| compound | space group | case | method | remark | result |
|---|---|---|---|---|---|
| aqueous conversion of [Zn(CH5N)(H2O)5]²⁺ (octahedral, singlet, ligand bound by 1 amine N) to [Zn(CH5N)(H2O)4]²⁺ (trigonal bipyramidal, singlet, ligand bound by 1 amine N) | - | balanced by liquid water; ligand, in any protonation state: methylamine | LC-ωPBE-D3(BJ)/SMD//B3LYP-D4 with no outer waters | not checked against measurements | standard free energy change ΔG° at 25 °C -2.4 kJ mol⁻¹ |
| amorphous SiO2 with a surface OH density of 4.1 nm⁻² | - | etch step (*O)2Si(OH)2 + H2O(g) + H2O(g) → (*O)Si(OH)3 + *OH + H2O(g) (H2O breaking the Si-O back bond, with a second H2O as the proton's relay; once the site has reacted with 1 H2O), Si site with initial Si-O bond lengths of 1.62, 1.63, 1.63 and 1.64 Å, cleavage of the 1.63 Å bond, 1.45 nm² surface cell | r2SCAN+rVV10 | one patch of a glass that a learned potential made; one site of one small amorphous model; the surface is metastable, as it has a lower form | HOMO level of the slab before the etch step (E_vac = 0) -7.89 eV; LUMO level of the slab before the etch step (E_vac = 0) -1.90 eV; μ_⊥(TS) − μ_⊥(initial surface) per cell, positive toward the vacuum 0.01 e Å |
| 4H-SiC | - | Sb dopant on a C site, polytype 4H, site C_h, q = +1, N_def = 1E20 cm^-3, carrier scattering excluded | HSE06 (partly with r2SCAN force constants) + T-matrix and Boltzmann transport | the same calculation in r2SCAN missed its lab check on dopants that give free carriers; the defect's scattering is probably a little low; from a small supercell, whose images affect the defect strongly | mean phonon scattering rate at 2 THz due solely to defect-induced IFC changes 0.097 ns⁻¹; mean phonon scattering rate at 3 THz due solely to defect-induced IFC changes 0.51 ns⁻¹; mean phonon scattering rate at 4 THz due solely to defect-induced IFC changes 1.8 ns⁻¹; mean phonon scattering rate at 6 THz due solely to defect-induced IFC changes 15 ns⁻¹; mean phonon scattering rate at 8 THz due solely to defect-induced IFC changes 170 ns⁻¹; mean phonon scattering rate at 12 THz due solely to defect-induced IFC changes 89 ns⁻¹ |
| zinc blende AlN with Sc on 41.7% of the cation sites | - | stress-free, one quasi-random Al28Sc20N48 cell | HSE06 on r2SCAN+rVV10 geometries | not checked against measurements | valence band offset relative to the wurtzite phase (anion-aligned) -0.24 eV; conduction band edge position relative to the wurtzite conduction band edge, aligned at the anions -0.48 eV |
| isolated neutral La–La diatomic system | - | lowest-energy spin-unrestricted solution found | scalar-relativistic CCSD(T) | unlike r2SCAN's | number of spin-up minus spin-down electrons with the atoms 2 Å apart 0.00; number of spin-up minus spin-down electrons with the atoms 2.6 Å apart 0.00 |
| clean NiAl(110) surface | - | Si atom (bonded to 2 H, and to 2 Ni of the surface) of intact adsorbed SiH2I2, at a coverage of 1.08/nm² | r2SCAN on r2SCAN+rVV10 geometries | partly dissociated, with a bond stretched by over 18% | ground-state Bader charge of Si 1.50 e; q_Bader(Si) with the core hole (hole charge included) 0.52 e; core-hole-induced increase in the adsorbate's Bader electron count (overestimates CT) 1.31 |
| H-containing amorphous SiOCN (11 at.% H, simulated as Si40O40N18C10H14) | - | reaction Si-N + HF → Si-F + H-N of one molecule with one Si-N bond, for one 1.73 Å Si–N bond chosen for a low-energy transition state, attacked Si bonded to 2 O, 1 N and 1 C, leaving N bonded to 3 Si at 107° and 135° to that bond | rev-vdW-DF2 on r2SCAN+rVV10 geometries | barely checked against measurements; the glass is a bond-switching model; probably about 0.2 eV too low, to judge by coupled cluster on molecules; the highest of 2 saddles; the attacked bond doesn't fully break | TS energy (relative to the isolated molecule and bare glass) 0.10 eV; activation energy relative to the molecule's lowest-energy state next to the bond 0.65 eV |
| reaction Ru(cymene)* + O* → Ru(cyclo[C(CH(CH2)(CH3))CHCHC(CH3)CHCH])* + OH* on Ru(10-15) | - | cymene: p-cymene | harmonic transition-state theory on RPBE//rev-vdW-DF2 | - | log10(k_f/s⁻¹) at 200 °C, per site at unit coverages -2.5; log10(k_f/s⁻¹) at 300 °C, per site at unit coverages 0.2; log10(k_f/s⁻¹) at 400 °C, per site at unit coverages 2.1; log10 of the reverse rate constant in s⁻¹ at 300 °C, per site at unit coverages -0.4 |
| amorphous Si3N4 with 4.3×10¹⁴ cm⁻² NH2 and 4.3×10¹⁴ cm⁻² NH | - | reaction N-H* + Mo(NtBu)2(NMe2)2 → N-Mo(NtBu)2(NMe2)* + HNMe2 (Mo(NtBu)2(NMe2)2 = bis(tert-butylimido)bis(dimethylamido)molybdenum) at a full inhibitor layer of acetic acid (bound by AcOH + NH2* → C2H3O2* + NH3; 4.3 per nm²), A = 1.16 nm² per cell | r2SCAN+rVV10 | an unconfirmed saddle; one patch of a glass that a learned potential made; the slab has a lower form | QTAIM charge of the reacting H atom at the transition state 0.45 e; QTAIM charge of the reacting Mo atom at the transition state 2.23 e |
| gaseous AsEt2 | - | name: diethylarsenic | ωB97M-V//ωB97X-D3(BJ) | not checked against measurements | IE_v 7.70 eV; EA_vert 0.64 eV; adiabatic electron affinity (AEA) 0.80 eV; vertical detachment energy of the anion 0.83 eV |
| Sr-substituted polar orthorhombic ZrO2 with Sr on 3.12% of cation sites and 1.56% of the O sites vacant to compensate it | - | (001) layer biaxially strained by +2%, one Zr31SrO63 quasirandom cell, no configurational averaging | r2SCAN+rVV10 | not checked against measurements | average low-frequency dielectric constant at constant strain 27.8; ε_zz^S (static, z along the film normal) 29.8; mean electronic dielectric constant 4.98; κ along the long axis a (static, fixed strain) 22.8; clamped static relative permittivity along b 30.8; ε_c at fixed strain (static, polar axis) 29.8 |
| reaction chain-C6* → 2 CCC* on Al/Sc-terminated Al3Sc(111) | - | chain-C6: a chain of bare carbon atoms | optB88-vdW//rev-vdW-DF2 | the same calculation in rev-vdW-DF2 missed its lab check | activation energy from the adsorbed reactant 1.37 eV |
| amorphous InGaZnO4 quenched at 3 K/ps | - | O atom (bonded to 1 In and 2 Ga at 1.83 to 2.16 Å) (the lower in coupling of 2 such), defect-free, melt-quenched sample 1 | r2SCAN | such values missed their lab check; a learned potential made the glass | ¹⁷O quadrupole coupling C_Q (eQV_zz/h) 4.13 MHz; EFG asymmetry parameter η 0.81 |
| the gas-phase ion-pair formation e⁻ + NiCl(OH) → NiCl⁺ + OH⁻ + e⁻ | - | - | B2GP-PLYP-D3(BJ)//ωB97X-D3(BJ) | not checked against measurements | 0 K thermochemical limit for the reaction 11.20 eV |
| an isolated pair of neutral Cr and Ag atoms | - | lowest electronic state found, relative to the separate atoms | scalar-relativistic PBE0 | not checked against measurements | interatomic potential at 0.6 Å 1016.1 eV; interatomic potential at 0.7 Å 563.1 eV; interatomic potential at 0.8 Å 328.7 eV; interatomic potential at 0.9 Å 201.2 eV; interatomic potential at 1 Å 127.2 eV; interatomic potential at 1.1 Å 82.26 eV |
| 2H-MoTe2 (P63/mmc) with P on 2.08% of the Te sites (5.4×10²⁰ cm⁻³) | - | bulk layered crystal, periodic array of neutral dopants, at the undoped r2SCAN+rVV10 lattice, no spin-orbit coupling | r2SCAN on r2SCAN+rVV10 geometries | not checked against measurements | calculated undoped host band gap 0.878 eV |
| amorphous In-Ga-Zn oxide (In:Ga:Zn = 1:1:2) | - | Zn atom (bonded to 4 O; to 5 O without the defect; 2.32 Å from the defect) at interstitial H (charge +1; as a hydroxyl; nearest metals Zn at 2.3 Å, Zn at 2.6 Å, Zn at 2.6 Å, In at 2.7 Å and In at 2.8 Å) | HSE06 on r2SCAN geometries | such values missed their lab check; a learned potential made the glass; the sign means little, as η is near 1 | ⁶⁷Zn quadrupole coupling constant (C_Q) -32.1 MHz |
| Y,Ce-codoped polar orthorhombic (Pca2_1) HfO2 with Y on 6.25% and Ce on 3.12% of the cation sites and compensating vacancies on 1.56% of the O sites | - | 0 GPa, one Hf29Y2CeO63 quasirandom supercell, spatially uniform +P to −P switching, cross-plane oxygen motion through Pbcm | r2SCAN | not checked against measurements | ΔE_sw (switching barrier) 171.0 meV per formula unit; end-point energy difference of the switching path (final minus initial) at fixed dopant arrangement 14.9 meV per formula unit; ½ΔP on switching, c-axis component 69.7 μC/cm² |
| MgF2(110) | - | reaction MgCl2* → Mg vacancy + MgCl2(g) at a top Mg atom (originally bonded to 5 F), 1.58 nm² cell | HSE06-D3(BJ)//r2SCAN+rVV10 | not checked against measurements; a state may be metastable | desorption energy of the etching product 4.56 eV |
| monoclinic HfO2 | No. 14 | Co dopant on a Hf site, charge 0, spin 5/2, about C1 symmetry, nucleus: Co with 6 O at 1.85 to 2.14 Å, part of the defect and with the most spin | HSE06 | a lower, rearranged state exists | Voronoi spin population of the atom 3.203 electrons; N_s↑ − N_s↓ in the atom's PAW sphere 0.001 electrons; spin-up minus spin-down p occupation in the atom's PAW sphere 0.008 electrons; d contribution to the site's PAW-sphere spin magnetisation 3.161 electrons |
| missing O atom with F added, near the boundary of amorphous HfO2 on amorphous In2O3 | - | at a depth of 6.5 Å in amorphous In2O3 from interface 1 | r2SCAN | one site in one model; shallow levels aren't counted | stable defect charge from VBM to CBM of amorphous In2O3 1 e |
| W-for-Ti substitution at the (011) twin boundary of C54-TiSi2 | - | 0.88 solute atoms per square nanometre, a-axis shortest, c-axis longest | r2SCAN + Landauer transport | this method missed its lab check on pure metals' clean boundaries; the solute hardly binds there; the solute's site lies off the boundary plane; may not be converged | additional specific resistance due to the solute 0.134 fΩ m²; areal resistance 0.961 fΩ m²; R̄ 37.0 %; Landauer–Büttiker conductance per unit area 0.3854 ×10¹⁵ S/m² |
| hydrogenated amorphous silicon carbon nitride (SiCN:H) with 39 at.% H (model composition Si36N22C28H54) | - | reaction Si-CH3 + NH3 → Si-NH2 + CH4 of one molecule with one Si-CH3 bond, representative scissile bond of 1.87 Å, attacked Si center bearing 1 N and 3 C, departing C bearing 3 H and 1 Si, angled 105°, 113° and 116° from that bond | rev-vdW-DF2 on r2SCAN+rVV10 geometries | not checked against measurements; the glass is a bond-switching model | pre-reactive complex energy relative to the separated reactants (free molecule and empty glass) 1.36 eV |
| monoclinic ZrO2 | No. 14 | interstitial Be, in the lowest-lying minimum on its diffusion path | HSE06 | not checked against measurements | minimum eigenvalue of the elastic dipole tensor P(q = +2), electron chemical potential at the VBM (positive for a defect that expands the host) -3.2 eV; elastic dipole tensor, middle principal component, q = +2, E_F at VBM, positive if the defect expands the lattice 5.4 eV; maximum principal elastic dipole, charge +2, E_F − E_VBM = 0 (positive for expansion) 13.2 eV |